DFT results

1. amorphous HfO2 with 6.7 OH per nm², reaction O-[C4H12NSi]* + Hf(NMe2)4 → O-Hf(NMe2)3* + [C4H12NSi]NMe2 (Hf(NMe2)4 = tetrakis(dimethylamido)hafnium) at a full inhibitor layer of bis(dimethylamino)dimethylsilane (bound by SiMe2(NMe2)2 + H* → SiC4H12N* + C2H7N; 1.7 per nm²), 1.19 nm² cell, gas at 10 Pa: transition-state theory on rev-vdW-DF2//r2SCAN+rVV10 (remark: not checked against measurements; a higher saddle may lie on the way; an unconfirmed saddle; one patch of a glass that a learned potential made; other bonds change too; with estimated vibrations) common logarithm of the forward reaction rate coefficient (per second, from the adsorbed state) at 250 °C -11.0
2. *MoOI → *MoO + *I over Mo(111): harmonic transition-state theory on RPBE//rev-vdW-DF2 log10 of the rate constant of the forward reaction in s⁻¹ at 200 °C 4.5, log10 of the rate constant of the forward reaction in s⁻¹ at 300 °C 5.9, log10 of the rate constant of the forward reaction in s⁻¹ at 400 °C 6.8, log10(k_rev/s⁻¹) at 300 °C, per site at unit coverages 4.9